Calculated properties

Within a mean-field microkinetic model on RPBE//rev-vdW-DF2 (worse than guessing on published processes), thermal atomic layer deposition of molybdenum on Mo(110) from bis(cyclopentadienyl)molybdenum dichloride and then CH₃CH₂OH (doses: 10 Pa for 2 s then 100 Pa for 10 s, with 5 s purges) (remark: this model missed its lab check; the precursor already loosens a ligand as it lands; the model has no sink for the precursor's carbon, so any that stays limits growth; no growth of Mo, with solid C favoured; that may be false, as this functional puts deposition too far uphill) is found to have a net growth per cycle (GPC) of Mo at 100 °C of 0.00 atoms/nm², a net growth per cycle (GPC) of Mo at 200 °C of 0.00 atoms/nm², a net growth per cycle (GPC) of Mo at 300 °C of 0.00 atoms/nm² and a net growth per cycle (GPC) of Mo at 400 °C of 0.00 atoms/nm².
Within a mean-field microkinetic model on optB88-vdW//rev-vdW-DF2 (worse than guessing on published processes), thermal ALD of MoSi2 on Mo/Si-terminated tetragonal MoSi2(110) from Mo((CH3)3CN)2(N(CH3)2)2, then SiH3N(CH3)2 (doses: 10 Pa for 2 s then 100 Pa for 10 s, with 5 s purges) (remark: this model missed its lab check; growth from the precursor alone may be false; the model has no sink for the precursor's carbon, so any that stays limits growth; saturation is unsure, as dense layers rebuild the surface; no growth of MoSi2, with solid Si3N4 favoured; that may be false, as this functional puts deposition too far uphill) is found to have a net growth per cycle (GPC) of Mo at 100 °C of 0.00 atoms/nm² and a net growth per cycle (GPC) of Si at 100 °C of 0.00 atoms/nm².